Computed values

## CHCHC(O)CHCCHC on Ru(0001)
rev-vdW-DF2 results
remark: this method missed its lab check
ΔEf (vs. CH4(g), H2O(g), H2(g)): 6.24 eV

## hydroxylated m-HfO2(-111) with terminal and bridging OH coverages of 2.3 and 2.3 nm⁻², surface Hf atom (bonded to 7 O; 1.5 Å below the adsorbate-free surface's top heavy atom) beside the adsorbed product of the step O-H* + SiMe3(NMe2) → O-SiMe3* + HNMe2, at a coverage of 0.76/nm²
HSE06 ΔSCF on r²SCAN+rVV10 geometries results
remark: its lab check passed, but had no case like this; its calibration, in a metal, may not carry over; the product may have lower forms; less sure for a transition metal in a compound
Hf 4f7/2 core ionization energy (relative to the vacuum level of the surface with no adsorbate, calibrated using one experimental peak): 21.65 eV

## IGZO [No. 10], complex of O-site N and Ga-site Al (N_O–Al_Ga), cation-ordered cell, minimum-energy defect configuration for every charge state
r2SCAN results
remark: the pair may not be bound; the supercell may bias an open shell's anisotropy; not checked against measurements
lowest eigenvalue of the elastic dipole tensor in charge state 0 (positive for lattice expansion): -2.3 eV
intermediate principal elastic dipole component, charge 0 (sign convention: positive = expansive): -1.3 eV
maximum eigenvalue of the elastic dipole tensor Pij for q = 0 (positive = expansive): -1.2 eV

## amorphous Ta2O5 surface bearing 4.7 OH groups per nm², reaction C2H3O2* + H2O → AcOH + OH* at a full inhibitor layer of acetic acid (bound by AcOH + OH* → C2H3O2* + H2O; 3.9 per nm²), surface cell area 1.27 nm², p = 10 Pa
transition-state theory on optB88-vdW//r²SCAN+rVV10 results
remark: r2SCAN+rVV10 missed its lab check on layers' densities and losses; includes a rearrangement of the surface; one patch of a glass that a learned potential made; the loss may only thin the layer; the reference surface relaxed to a lower form; the slab has a lower form
log₁₀ of the net reaction rate per surface site (s⁻¹) at 150 °C, side reactions ignored: -1.4
log₁₀ of the net reaction rate per surface site (s⁻¹) at 250 °C, side reactions ignored: -0.1
log₁₀ of the net reaction rate per surface site (s⁻¹) at 350 °C, side reactions ignored: 0.7
log₁₀ of the net reaction rate per surface site (s⁻¹) at 450 °C, side reactions ignored: 1.3

## gaseous SO2, name: sulfur dioxide
PBE0-D3(BJ)//ωB97X-D3(BJ) results
vertical ionization potential: 12.42 eV

## p(2×2)-O/Ir(111) (0.25 ML, fcc hollow), C atom (in C4H12NSi; bonded to 3 H and N; one of 2 alike) of reacted SiMe3(NMe2) (split into C4H12NSi (on Ir and O) and CH3 (on O)), at a coverage of 0.98/nm²
PBEsol ΔSCF on r²SCAN+rVV10 geometries results
remark: its lab check passed, but had no case like this; other products may be lower
EB(C 1s) (EF = 0, calibrated to one experimental line): 285.17 eV

## bare C54-TiSi2(001), reaction Hf(NMe2)4 → C8H23HfN4* + H* (by C-H scission; Hf(NMe2)4 = tetrakis(dimethylamido)hafnium) at a full inhibitor layer of butanethiol (bound by BuSH → C4H9S* + H*; 5.1 per nm²), 1.57 nm² cell
rev-vdW-DF2//r²SCAN+rVV10 results
remark: not checked against measurements; a product has no bond to the surface, and might desorb; the slab has a lower form
reaction energy with the products still adsorbed, referenced to the separated reactants: 1.46 eV

## TS1 for B–O bond cleavage in B(OH)2-OB(OH)2 (B2O3 cluster model) by aqueous OH⁻, 3 further explicit waters, etchant at 1 mol/L, associative path; at this point: B-O forms and H transfer
B3LYP-D4/C-PCM results
internuclear distance of the scissile B–O bond to the leaving group: 1.411 angstrom
absolute value of the imaginary frequency: 254 cm^-1
B-O distance (forming bond): 1.937 angstrom
attack angle relative to the bond to the leaving group: 100 °

## In-Ga-Zn oxide (amorphous, 4:2:3 metal atomic ratio), O atom (bonded to 1 In, 1 Ga and 1 Zn at 1.83 to 2.11 Å), defect-free, melt-quenched sample 6
HSE06 on r²SCAN geometries results
remark: such values missed their lab check; a learned potential made the glass; the sign means little, as η is near 1
electric quadrupole coupling constant C_Q of the O-17 nucleus: 4.80 MHz

## In-Ga-Zn oxide (amorphous, 4:1:1 metal atomic ratio), O atom (bonded to 3 In at 2.07 to 2.23 Å), defect-free, melt-quenched sample 2
r2SCAN results
remark: such values missed their lab check; a learned potential made the glass
electric quadrupole coupling constant C_Q of the O-17 nucleus: 4.91 MHz
electric field gradient asymmetry parameter: 0.87

## methyl-terminated OSG (SiCOH) with Me/Si ≈ 0.67 (Si27C18O45H54 cell), one Kr atom, at the TS, bottleneck of one cell, d(center–nearest atom) = 1.68 Å in the unperturbed host, guest–host d_min = 2.74 Å for Kr···H
r²SCAN+rVV10 results
remark: the glass is a bond-switching model
highest harmonic eigenfrequency of the guest with the glass immobilised: 90 cm^-1
2nd highest guest harmonic frequency in the frozen-host approximation: 60 cm^-1

## gallium nitride [No. 186], wurtzite, (0001)[1-100] shear under constant 2 GPa hydrostatic tension, other stress components relaxed, stress and strain relative to the hydrostatic state
r2SCAN results
ΔH_strain at 1.4% shear strain: 0.7 meV atom⁻¹
ΔH_strain at 3.5% shear strain: 4.2 meV atom⁻¹
ΔH_strain at 7% shear strain: 16.9 meV atom⁻¹
ΔH_strain at 10.5% shear strain: 37.7 meV atom⁻¹
ΔH_strain at 14% shear strain: 66.1 meV atom⁻¹
ΔH_strain at 17.5% shear strain: 101.5 meV atom⁻¹

## amorphous SiO2 surface bearing 4.1 OH groups per nm², reaction C5H13O2Si* + H2 → C5H14O2Si + H* at a full inhibitor layer of trimethoxy(propyl)silane (bound by Si(nPr)(OMe)3 + H* → SiC5H13O2* + CH4O; 2.8 per nm²), surface cell area 1.45 nm²
r²SCAN+rVV10 results
remark: this method missed its lab check on layers' densities and losses; one patch of a glass that a learned potential made; the slab has a lower form
transition-state energy referenced to the reactants at infinite separation: 2.55 eV
largest barrier from a minimum on the path itself: 2.54 eV
reaction energy with the products still adsorbed, referenced to the separated reactants: 1.55 eV
net reaction energy with reactants and products at infinite separation: 2.10 eV
energy cost of desorbing the volatile by-product: 0.54 eV

## Si-O bond breaking by HCl(aq) in SiO2 modeled as a Si(OH)F2-OSiH3 cluster, 3 more waters included explicitly, 1 mol dm⁻³ etchant with its components already associated, proceeds associatively
PBE0-D3(BJ)/SMD//B3LYP-D4 results
remark: this method missed its lab check
Gibbs free energy of the reactant complex relative to the separated reactants at 25 °C: 14.7 kJ mol⁻¹
G(TS1) − G(separated reactants) for Si–Cl formation at 25 °C: 52.6 kJ mol⁻¹
Gibbs free energy of the intermediate (adduct) relative to the separated reactants at 25 °C: 48.6 kJ mol⁻¹
free-energy change from the separated reactants to the second transition state (Si–O bond scission accompanied by hydrogen transfer) at 25 °C: 89.3 kJ mol⁻¹
G(product complex) − G(separated reactants) at 25 °C: 55.1 kJ mol⁻¹

## corundum (alumina), Al-site Rh (Rh_Al), neutral charge state, isotropic average
r²SCAN + T-matrix and Boltzmann transport results
remark: this method missed its lab check
lattice heat conductivity for 1 × 10¹⁷ defects per cubic centimetre at 300 K: 39.5 W/m-K
300 K lattice thermal conductivity at a defect density of 1E18 cm-3: 39.4 W/m-K
kL (300 K, defect conc. 1e19 cm⁻³): 38.3 W/m-K
lattice thermal conductivity κL (300 K, 1e20 defects/cm³): 31.4 W/m-K
phonon thermal conductivity at 300 K and a defect density of 1 × 10²¹ cm⁻³: 16.8 W/m-K

## zincblende silicon carbide, C-site Br (Br_C), charge state +3, free-carrier scattering neglected
r²SCAN + T-matrix and Boltzmann transport results
remark: this method missed its lab check on dopants that give free carriers; the defect's scattering is probably a little low; may not be converged in the phonon mesh; rough, as it's largely extrapolated to long waves
phonon thermal conductivity at 300 K and a defect density of 1 × 10²¹ cm⁻³: 78.8 W/m-K

## boron carbide [No. 8], interstitial O (O_i), chemical potentials referenced to the elemental phases
HSE06 results
remark: a lower state may be missing; not checked against measurements
defect formation energy E^f for a mid-gap Fermi level: -1.78 eV
thermodynamically stable charge state at EF = E_VBM + Eg/2: 0.00 e
formation energy at the VBM for charge state 0: -1.78 eV

## Si2H6 adsorbed on Si-terminated NiSi2(111) precovered with 3.3 acac per nm², 1.54 nm² cell, acac: acetylacetonate
rev-vdW-DF2 results
remark: this method missed its lab check on clean surfaces; the clean surface's cell may differ in width
ΔE_ads relative to the clean surface (positive = weaker adsorption): 0.06 eV

## an isolated pair of neutral C and K atoms, lowest electronic state found, head-on collision, by centre-of-mass energy
scalar-relativistic PBE0 results
remark: not checked against measurements
closest-approach distance at 1000 eV: 0.3173 angstrom
closest-approach distance at 3000 eV: 0.1882 angstrom

## bare (110) face of molybdenum, reaction Et2S → C2H5S* + C2H5* (Et2S = diethyl sulfide), surface cell area 1.12 nm²
rev-vdW-DF2//r²SCAN+rVV10 results
remark: not checked against measurements
reaction energy with the products still adsorbed, referenced to the separated reactants: -3.29 eV

## (110)-oriented bcc W/CsCl-type IrAl heterojunction, bottom layer first, 4 lower to 2 upper surface cells, strain at most 2.9%, close-packed rows parallel
LAK + Landauer transport results
remark: the same calculation in r2SCAN missed its lab check on sharp joins of pure metals; an idealized interface
specific resistance: 14.4 fΩ m²
R̄ (incident from bottom W): 92.4 %
mean R for electrons entering the interface from the upper IrAl: 78.8 %
Landauer–Büttiker conductance per unit area: 0.05931 ×10¹⁵ S/m²

## solid Hf(C13H14)(OMe)(Me) (C13H14 has SMILES CC(C)(c1ccc[cH-]1)c1ccc[cH-]1), molecular crystal, SG P21/c, 4 f.u./primitive cell, hypothetical packing modeled on the Zr analog
PBE0-D4//rev-vdW-DF2 results
remark: the same calculation in rev-vdW-DF2 missed its lab check on differences between like compounds
magnitude of the static lattice energy (vibrations neglected): 93.8 kJ mol⁻¹
sublimation enthalpy ΔH_sub at 298 K: 89.4 kJ mol⁻¹
D4 contribution to ΔE_sub (static): 98.6 kJ mol⁻¹

## beta-silicon nitride [No. 176], N-site Sb (Sb_N), charge +1, spin 1/2, on the N site with 3 Si at a mean 1.74 Å, about Cs symmetry, nucleus: Si with 4 N at 1.70 to 1.84 Å, 4.99 Å from the atom with the most spin
HSE06 results
remark: this charge is never the stable one; the isotropic part lacks core polarization
isotropic HFCC of ²⁹Si: -12.1 MHz
axial spin-dipolar term b of the ²⁹Si A-tensor (A∥ = a_iso + 2b): -0.94 MHz

## rutile TiO2 with 2 Y for Ti and 1 O vacancy in 8 formula units, lowest arrangement found, (110) film at +2% biaxial strain, space group Imm2, the ideal rutile cell's axes a ≤ b, single domain at 0 K and fixed strain
LDA results
remark: the same calculation in r2SCAN+rVV10 missed its lab check; for one orientation of the dopants; r2SCAN+rVV10 missed a lab check of how strain shifts anatase's soft mode; undoped rutile TiO2 comes out much too soft
field-induced polarization perpendicular to the film at 1 MV/cm, for the softer field polarity: 1.20 μC cm⁻²
energy density ∫E dP on charging to 1 MV/cm in the softer of the two out-of-plane directions: 0.60 J/cm³

## gas-phase reaction CuCl + H2O2 → Cu(OOH) + HCl
PBE0-D3(BJ)//ωB97X-D3(BJ) results
remark: the same calculation in ωB97M-V missed its lab check on transition metals' reaction enthalpies
ΔH_rxn at 298 K: 116.8 kJ mol⁻¹

## SiCl4 on rutile-phase SnO2(110) bearing 4.7 singly coordinated OH and 4.7 bridging OH per nm², molecular adsorbate, areal density 0.78 nm⁻²
RPA@PBEsol//r²SCAN+rVV10 results
remark: not checked against measurements; depends on the slab's thickness
E_ads (negative for stable adsorption): -0.32 eV

## hydroxylated anatase TiO2(001) carrying 4.7 singly coordinated OH per nm², etch step HF(g) → F (on 1 Ti) + H (on 1 O) (HF splitting its H-F bond, starting over Ti and O), 1.28 nm² supercell
RPBE//r²SCAN+rVV10 results
remark: not checked against measurements
activation energy from the adsorbed state: 0.31 eV
energy of the TS referenced to the separated reactants: 0.28 eV
Ea,rev: 0.28 eV

## 5-layer MoS2 with AbA BcB AbA BcB AbA stacking, stacking listed bottom to top, anions in uppercase
rev-vdW-DF2 with spin-orbit coupling results
remark: not checked against measurements
conduction band edge Ec at 0.56 of the Γ–K distance from the zone center, relative to the vacuum level on the upper side: -4.566 eV
CBM weight on layer 1 from the bottom: 10 %
CBM weight on layer 2 from the bottom: 21 %
CBM weight on layer 3 from the bottom: 38 %
CBM weight on layer 4 from the bottom: 21 %
CBM weight on layer 5 from the bottom: 10 %

## alpha-gallium oxide, Ga-site Na (Na_Ga)
r2SCAN results
number of unpaired electrons (q = +2): 0.0
number of unpaired electrons (q = -1): 1
number of unpaired electrons (q = -2): 0.0

## In-Ga-Zn oxide (amorphous, 1:2:1 metal atomic ratio), O atom (neighbours In at 2.09 Å (which has 4 O), In at 2.11 Å (5 O), Zn at 2.16 Å (4 O), In at 2.25 Å (6 O); 3.73 Å from the defect) at an O vacancy holding one H (charge 0; as H on metal; the missing O was bonded to 1 In and 2 Zn; nearest metals Zn at 1.8 Å, Zn at 1.8 Å, In at 2.6 Å, Ga at 3.3 Å and Ga at 3.7 Å)
r2SCAN results
remark: not checked against measurements; a learned potential made the glass; this form is never the stable one in HSE06
¹⁷O Fermi contact term: -59.9 MHz
smallest-magnitude principal value of the ¹⁷O hyperfine tensor: -47.2 MHz
¹⁷O hyperfine coupling Ayy (intermediate-magnitude principal value): -47.4 MHz
oxygen-17 principal hyperfine parameter A of largest magnitude: -85.0 MHz

## gaseous GaCl2(hmds), hmds: bis(trimethylsilyl)amido
PBE0-D3(BJ) results
magnitude of the dipole moment: 2.91 D
E(HOMO): -7.33 eV
calculated HOMO–LUMO gap: 6.21 eV
zero-point vibrational energy (ZPVE): 607.4 kJ mol⁻¹
S°_298: 622 J/(mol K)
wavenumber of the strongest IR-active mode in the harmonic approximation: 964 cm^-1

## unsupported 4-cation-layer (100) slab cleaved from ferroelectric o-ZrO2 (Pca21), polar axis ∥ c, surface O-to-F exchange (2 F per O) at a coverage of 2 exchanged O per 26 Å² on each face
r²SCAN+rVV10 results
remark: the same calculation in HSE06 missed its lab check; the k-mesh can miss a band edge
mean bulk-based ionization potential (IP) of the top and bottom surfaces: 9.39 eV